First-principles data

formula & space group & system & functional & remark & result \\
\hline
cubic palladium manganese oxide Pd$_6$MnO$_8$ & Fm$\bar{3}$m, cubic & - & PET-OMat-S (machine-learned potential) & - & volume per atom 12 Å³ per atom \\
rhombohedral zinc metastannate & R32, rhombohedral & - & DFT (PBE) & - & bulk modulus B$_0$ 152 GPa \\
trigonal Al$_2$MgCGe & P3m1, trigonal & - & SCAN & doubtful: it includes the strain energy of another functional's geometry & formation energy from the elements 0.1 eV atom⁻¹ \\
VS2 & - & sheet, -2.4% biaxial strain in its plane & PW91 & - & workfunction 5.5 eV \\
Al2GaInN4 & P3m1 & - & hybrid DFT (HSE06) & - & calculated energy band gap 2.3 eV \\
tetragonal TiCoNiAl intermetallic & P4mm, tetragonal & - & DFT (PBE) & - & a-axis lattice constant 2.983 Å; unit-cell parameter c 5.738 Å; density ρ 6.259 g/cm3; nearest-neighbor distance averaged over all atoms 2.529 Å \\
trigonal indium aluminum phosphide In$_2$AlP$_3$ & P3m1, trigonal & with the lattice vectors of In$_2$AlAs$_3$ & PBE0@PBE & - & calculated energy band gap 1.9 eV \\
rhombohedral Zn$_3$LiSbO$_6$ & R$\bar{3}$c, rhombohedral & - & DFT (PBEsol) & - & average electron effective mass 0.24 m_0 \\